Computed values

* rhombohedral ordered In0.5Ga0.5Se (space group R3m, rhombohedral), isolated sheet, 2L: r2SCAN meta-GGA (remark: doubtful) electron affinity 4.65 eV
* tetragonal Zr2GeSiO8 (space group I-4, tetragonal), Y_Zr center (site 1 of 2), site fraction 1/4: GGA-PBE substitution energy 1.91 eV
* orthorhombic Si3Ge2Sn(100) (space group Imm2, orthorhombic), d_slab = 8.1 Å, hydrogen termination: GGA-PBE surface energy relative to the bulk and H2 molecules 0.216 J/m²
* stishovite (silica), (100) face, 10.6 Å thick film: GGA-PBEsol (remark: doubtful: it includes the strain energy of another functional's geometry) surface energy 1.29 J/m2; vs observed: SiO2 (phase not stated): mean surface energy 0.307 J/m² (silica)
* orthorhombic In2PBr (space group Pmn2_1, orthorhombic): HSE06@PBE (remark: doubtful: the k-points may have missed a band edge, or a crossing of bands) calculated band gap 0.71 eV
* cubic copper(II) selenide (space group F-43m, cubic): GGA-PBEsol density of states within about 0.2 eV of the Fermi level 0.774 states/eV per atom, mean Fermi velocity 5.469 10⁵ m/s
* Hf4C3N (space group Pm-3m): CHGNet 0.3.0 (machine-learned potential) elastic Debye temperature 381.2 K
* TiNbAlC (space group P-3m1), (11-20) surface, 4.6 Å film: GGA-PBE work function 3.66 eV